| compound | space group | case | theory | atomic volume [Å³ per atom] |
|---|---|---|---|---|
| ordered CoGa₀.₈Al₀.₂ | P4/mmm, #123 | -1.5% [110] uniaxial strain | r2SCAN+rVV10 | 11 |